Simulation summary

Q: What does HSE06 + one-dimensional multiphonon theory give for a bromine-on-oxygen substitution (BrO) in m-hafnium oxide (O site with 3 Hf ligands, mean bond length 2.08 Å, net spin moment 0 μB when the charge is +3 and 1 μB when it is +2) (remark: it has rearranged away from the named sites; a lower electronic state was found; one charge is never the lowest (negative U); from an extrapolated curve; other routes probably dominate; such values missed their lab check badly, and real capture can be far faster)?
A: The direct multiphonon capture cross-section at 300 K (electron capture at charge +3) is 6.7e-16 cm², the direct multiphonon capture cross-section at 150 K (electron capture at charge +3) is 8.5e-17 cm², the direct multiphonon capture cross-section at 450 K (electron capture at charge +3) is 2.7e-15 cm², the direct multiphonon capture coefficient at 300 K (electron capture at charge +3) is 6.3e-09 cm³/s and the activation energy of the capture cross-section near 300 K (electron capture at charge +3) is 0.09 eV.

Task: estimate the r²SCAN + one-dimensional multiphonon theory with HSE06 coupling result for a manganese-on-gallium substitution (MnGa) in gallium nitride (GaN) (total spin moment of 4 μB in the 0 charge state and 5 μB in the -1 charge state) (remark: such values missed their lab check badly, and real capture can be far faster).
Answer: direct multiphonon capture cross-section at 300 K (electron capture at charge 0) 5.4e-18 cm²

Q: What does r²SCAN + one-dimensional multiphonon theory with HSE06 coupling give for a missing silicon atom (VSi) in 4H-silicon carbide (Si(k) site, total magnetization 2 μ_B (q = -2) and 1 μ_B (q = -3)) (remark: such values missed their lab check badly, and real capture can be far faster)?
A: The direct multiphonon capture cross-section at 300 K (electron capture at charge -2) is 1.3e-20 cm².

Q: What does HSE06 + one-dimensional multiphonon theory give for the vacancy–hydrogen complex (V_O–H_i) in IGZO (InGaZnO4) (P2/m) (cation-ordered model, O sublattice site surrounded by 3 In + 1 Zn at 2.12 Å on average, spin moment 1 μB at charge +2 and 0 μB at charge +1, higher-energy local minimum at charge +1) (remark: one charge is never the lowest (negative U); the pair isn't bound at some charges; one vibration describes it poorly; such values missed their lab check badly, and real capture can be far faster)?
A: The direct multiphonon capture cross-section at 300 K (hole capture at charge +1) is 2e-23 cm², the direct multiphonon capture cross-section at 450 K (hole capture at charge +1) is 2.3e-22 cm², the direct multiphonon capture coefficient at 300 K (hole capture at charge +1) is 1.6e-16 cm³/s and the activation energy of the capture cross-section near 300 K (hole capture at charge +1) is 0.16 eV.

Task: estimate the r²SCAN + one-dimensional multiphonon theory with HSE06 coupling result for a chromium-on-silicon substitution (CrSi) in beta-silicon nitride (total spin moment of 3 μB in the -1 charge state and 4 μB in the -2 charge state) (remark: such values missed their lab check badly, and real capture can be far faster).
Answer: direct multiphonon capture cross-section at 300 K (electron capture at charge -1) 7.7e-20 cm²